1. Cs2SrCaBr6 (Fm-3m, No. 225): PBEsol (remark: without LO-TO splitting) highest-frequency Γ mode without LO–TO splitting 211 cm^-1
2. eta-Ti3N2 (R-3m): r2SCAN (remark: without LO-TO splitting) highest-frequency Γ mode without LO–TO splitting 545 cm^-1
3. ScTiP2 (R-3m, No. 166): PBEsol (remark: without LO-TO splitting) highest-frequency Γ mode without LO–TO splitting 379 cm^-1
4. AlSc4Zr (P4/mmm): PBEsol (remark: without LO-TO splitting) highest-frequency Γ mode without LO–TO splitting 283 cm^-1
5. Al5InAs6 (P-31m, No. 162), ε_[1-100] = -3%, uniaxial: r2SCAN (remark: without LO-TO splitting) highest-frequency Γ mode without LO–TO splitting 338 cm^-1
6. La3AuIn2 (P4/mmm, No. 123): PBEsol (remark: without LO-TO splitting) highest-frequency Γ mode without LO–TO splitting 114 cm^-1
7. Zn3S2Te (P63mc, No. 186): PBEsol (remark: without LO-TO splitting) highest-frequency Γ mode without LO–TO splitting 333 cm^-1
8. CsCd4P2As (P4/mmm, No. 123), keeping the CsMg4P2As lattice: SG4 (remark: without LO-TO splitting) highest-frequency Γ mode without LO–TO splitting 263 cm^-1